{"compound": "rhombohedral ZnHg2Mg2S5", "space_group": "#160", "system": "lattice parameters set to Cd2Hg2ZnS5 values", "method": "HISS+SOC", "calculated smallest direct gap [eV]": 1.834}
{"compound": "rhombohedral MgCN2", "space_group": "#166", "system": "under uniaxial strain of -1% in the [0001] direction", "method": "QSGW", "calculated smallest direct gap [eV]": 7.397}
{"compound": "triclinic LiF2", "space_group": "#2", "method": "r2SCAN50", "calculated smallest direct gap [eV]": 8.482}
{"compound": "HfZrTiS6", "space_group": "Cm", "system": "-2.4% uniaxial strain along [010]", "method": "DFT-LDA", "calculated smallest direct gap [eV]": 0.249}
{"compound": "NaLiIn2Se4", "space_group": "I-4", "method": "DD-RSH-CAM", "calculated smallest direct gap [eV]": 3.096}
{"compound": "orthorhombic Ga2Al3PAs4", "space_group": "#44", "system": "at p = 0.5 GPa", "method": "optB88-vdW", "calculated smallest direct gap [eV]": 1.236}
{"compound": "Ba2HgO2Cl2", "space_group": "C2/m", "method": "r2SCAN-L", "calculated smallest direct gap [eV]": 3.911}
{"compound": "tetragonal ordered Hg0.5Zn0.5Se", "space_group": "#115", "system": "at p = 6 GPa", "method": "HSE", "calculated smallest direct gap [eV]": 1.127}
{"compound": "HfCl4", "space_group": "I-42m", "method": "vdW-DF-cx", "calculated smallest direct gap [eV]": 4.849}
{"compound": "tetragonal Al2MgSe4", "space_group": "#111", "method": "HISS", "calculated smallest direct gap [eV]": 3.659}
{"compound": "orthorhombic GaIn3SbAs3", "space_group": "#38", "method": "HSE", "calculated smallest direct gap [eV]": 0.327, "hole conductivity effective mass (directional harmonic mean) [m₀]": 0.059, "Hill shear modulus [GPa]": 30.96, "VRH-averaged elastic modulus E [GPa]": 78.54, "VRH Poisson's ratio": 0.268, "Vickers hardness HV from an empirical formula [GPa]": 4.676}
{"compound": "orthorhombic SnTiO4", "space_group": "#65", "system": "lattice parameters set to HfSnO4 values", "method": "WC", "calculated smallest direct gap [eV]": 1.189}